SH⁻ + Mg DEA channel of gaseous Mg(SH)
functional: PBE0-D3(BJ)//ωB97X-D3(BJ)
remark: not checked against measurements
thermochemical threshold energy at 0 K: -0.10 eV

interstitial H in amorphous Ga-Zn oxide (Ga:Zn = 2:1), 168-atom sample no. 2
functional: r2SCAN + transition-state theory
remark: a learned potential made the glass; the activation energy is too high, to judge by measurements
log10 of the defect's diffusivity in cm²/s (charge +1, at 100 °C): -16.3
log10 of the defect's diffusivity in cm²/s (charge +1, at 200 °C): -13.2
log10 of the defect's diffusivity in cm²/s (charge +1, at 300 °C): -11.2
log10 of the defect's diffusivity in cm²/s (charge +1, at 400 °C): -9.8

cyclo[CCHCH(O)CHCHCH]* → CHCHCHCCHCHO* on Ir(111)
functional: optB88-vdW//rev-vdW-DF2
remark: not checked against measurements
reaction energy (each species adsorbed separately): -0.46 eV

low-density non-crystalline InGaZnO4 (mass density 4.75 g/cm³), O atom (bonded to 4 In; 3.47 Å from the defect) at interstitial H (charge -1; as a hydroxyl; nearest metals Ga at 2.5 Å, Zn at 2.7 Å, In at 2.8 Å, In at 3.1 Å and In at 3.1 Å)
functional: DFT (r2SCAN)
remark: such values missed their lab check; a learned potential made the glass; metals trap two of the electrons, and in HSE06 such forms are almost never as stable as charge +1; includes a lasting rearrangement of the glass; the sign means little, as η is near 1
quadrupole coupling C_Q of ¹⁷O: 2.06 MHz
field-gradient asymmetry η: 0.95

gadolinium-doped zinc blende GaN, 25 at.% on the cation sublattice, stress-free, one quasi-random Ga36Gd12N48 cell
functional: DFT (r2SCAN)
remark: not checked against measurements
lattice constant a: 4.702 Å

the gas-phase reaction Al2I6 → 2 AlI3
functional: optB88-vdW//PBE0-D3(BJ)
remark: not checked against measurements
dissociation enthalpy at 298 K: 93.7 kJ/mol

gas-phase reaction AlH2(Me-amd) → AlH2 + Me-amd, Me-amd: N,N'-dimethylacetamidinate
functional: RPBE//PBE0-D3(BJ)
remark: not checked against measurements
reaction enthalpy at 298 K: 434.1 kJ/mol

Ni [Fm-3m], H migration by the interstitial mechanism, path: the lowest for long-range travel
functional: RPBE
remark: this method missed its lab check
migration volume (positive if pressure raises the barrier): 1.2 Å³
slope of the migration barrier with tensile biaxial strain in the (111) plane (minimum over orientations): -49 meV/%
slope of the migration barrier with tensile biaxial strain in the (111) plane (maximum over orientations): -9 meV/%
slope of the migration barrier with tensile strain under uniaxial stress along [100]: -4 meV/%

Al2O3 with an amorphous structure, one Ar atom, at one cell's lowest site, centred 2.3 Å from the nearest atom of the undisturbed glass, closest contact Ar to Al 2.47 Å, at rest
functional: r2SCAN+rVV10
remark: a learned potential made the glass
Bader charge of Ar: -0.05 e
largest displacement of an atom of the glass: 0.32 Å
strain energy of the glass: 0.49 eV

bare Ru(0001) surface, reaction Ru(EtCp)2 → C14H17Ru* + H* (by C-H scission; Ru(EtCp)2 = bis(ethylcyclopentadienyl)ruthenium) at a full inhibitor layer of bis(dimethylamino)dimethylsilane (bound by SiMe2(NMe2)2 → SiC6H17N2* + ½ H2; 1.9 per nm²), less one molecule per cell,, 1.57 nm² cell
functional: rev-vdW-DF2//r2SCAN+rVV10
remark: not checked against measurements; an unconfirmed saddle
transition-state energy (relative to the separated reactants): -0.34 eV
activation barrier (from the adsorbed state): 0.66 eV
shift of the transition-state energy by the inhibitor (inhibited less uninhibited surface, each at its best site): 1.50 eV

ordered Hf0.5Zr0.5O2 [Pc, monoclinic], silicon-on-hafnium substitution, polar orthorhombic phase, Hf and Zr in alternate (001) planes, charge -1, spin 1/2, about C1 symmetry, nucleus: O with 1 Si at 1.70 Å, 1 Hf at 2.11 Å and 1 Zr at 2.26 Å, 1.7 Å from the atom with the most spin
functional: hybrid DFT (HSE06)
net p spin on the atom (in its PAW sphere): 0.033 electrons

aqueous conversion of C8H5O4⁻ (singlet, protonated at carboxyl O) to C8H5O4⁻ (singlet, closed by a hydrogen bond from an acidic OH to another of its oxygens, protonated at carboxyl O), ligand, in any protonation state: phthalate
functional: ωB97M-V/SMD//B3LYP-D4 with no outer waters
remark: not checked against measurements
standard Gibbs energy change at 25 °C: -19.1 kJ/mol

gas-phase dissociative ionization e⁻ + NiCp2 → NiCp + Cp⁺ + 2 e⁻
functional: r2SCAN-D4//ωB97X-D3(BJ)
remark: not checked against measurements
thermochemical threshold energy at 0 K: 12.00 eV

the reaction CuCl* + Al* → AlCl* + Cu* on Cu(111)
functional: r2SCAN+rVV10//rev-vdW-DF2
remark: this method puts whole depositions too far uphill
reaction energy (each species adsorbed separately): -0.77 eV

ZnEt2 adsorbed on a free monolayer of MoS2, coverage 0.72 per nm², intact
functional: RPA@PBEsol//r2SCAN+rVV10
remark: not checked against measurements
adsorption energy (negative if bound): -0.39 eV

substitutional Te on the S site in freestanding 2H-WS2 monolayer
functional: r2SCAN+rVV10
remark: not checked against measurements
formation energy when neutral (from solid Te and α-S): 1.37 eV

gas-phase dissociative electron attachment e⁻ + YCl3(SMe2) → YCl2(SMe2) + Cl⁻
functional: PBE0-D3(BJ)//ωB97X-D3(BJ)
remark: not checked against measurements
thermochemical threshold energy at 0 K: 2.15 eV

dissociation of aqueous [ZnCl2(H2O)2] into H⁺ and [ZnCl2(OH)(H2O)]⁻
functional: ωB97M-V/C-PCM//B3LYP-D4 with no outer waters and a literature proton hydration energy
remark: the same calculation in ωB97M-V/SMD missed its lab check
pKa at 25 °C: 6.4

oxygen interstitial defect in amorphous In-Ga-Zn oxide of metal composition In:Ga:Zn = 4:1:1, at a site where it rests at charge 0 as a peroxide ion, with O bonded to In at 2.12 Å, Ga at 2.18 Å, and O bonded to Zn at 1.97 Å, In at 2.12 Å
functional: HSE06 (relaxed in HSE06)
remark: a learned potential made the glass; not checked against measurements, and a related check on crystals missed; one site in one model; includes a lasting rearrangement of the glass; a lower form of another sort isn't counted; the glass itself moved as HSE06 relaxed it
transition level below conduction band (0/-1): 0.88 eV
transition level below conduction band (-1/-2): 1.50 eV
transition level above valence band (0/-1): 1.42 eV
transition level above valence band (-1/-2): 0.80 eV

V_O at the 180° (100) domain wall in orthorhombic Pca2_1 HfO2, with the tetragonal pattern reversed and the polar layers in register, charge 0, defect at (0.25, 0.25, 0.25) of the non-polar parent's cell, 4-fold O site, one defect per 51 Å² of wall
functional: LDA on r2SCAN+rVV10 geometries
remark: not checked against measurements
binding energy to the wall (positive if they attract): 0.107 eV
size of its energy difference between the two domains: 0.000 eV

bare Mo(110), inhibitor layer of acetone (bound by acetone → C3H5O* + ½ H2), 1.54 nm² cell
functional: optB88-vdW//r2SCAN+rVV10
remark: r2SCAN+rVV10 missed its lab check on layers' densities and losses
reaction energy per added molecule (from 0 to 0.7 per nm²): -1.90 eV
reaction energy per added molecule (from 0.7 to 1.3 per nm²): -1.89 eV
reaction energy per added molecule (from 1.3 to 2 per nm²): -1.89 eV
reaction energy per added molecule (from 2 to 2.6 per nm²): -1.92 eV
reaction energy per added molecule (from 2.6 to 3.3 per nm²): -1.58 eV
reaction energy per added molecule (from 3.3 to 3.9 per nm²): -1.37 eV

Hf0.5Zr0.5O2/SiO2 on a (001)-oriented silicon substrate, Si atom (bonded to 3 Si at 2.35 to 2.42 Å; 0.0 Å from the defect's centre; 0.4 Å into the Si from the Si/SiO2 interface at the channel's lower face) at a Si dangling bond (backed by three Si) (charge -1; 0.4 Å into the Si from the Si/SiO2 interface at the channel's lower face) in a stack
functional: HSE06 ΔSCF
remark: atoms' shifts narrowly missed their lab check; one small model of the interface; the frozen core made Si's shifts 12% too large in test molecules
core-level Si 2p binding-energy shift (relative to the same atom without the defect): -1.45 eV

4H-SiC(0001), with one OH on each top Si atom, band of the rock of CH3 bonded to Si (mixed with the antisymmetric Si-C stretch of CH3 bonded to Si; the 2nd highest in wavenumber of 3 such; 2 modes per cell) at the reacting site after the step O-H* + SiMe3(NMe2) → O-SiMe3* + HNMe2, 1.0 nm² cell
functional: DFT (PBEsol)
remark: not checked against measurements; an idealized termination; the product may have lower forms; rough, from few k-points
infrared intensity (per cell, summed over both in-plane directions): 84 km/mol

an isolated pair of neutral Mn and Ba atoms, lowest electronic state found, relative to the separate atoms
functional: scalar-relativistic MP2
remark: not checked against measurements
interaction energy (2.4 Å apart): 2.384 eV
interaction energy (2.6 Å apart): 1.863 eV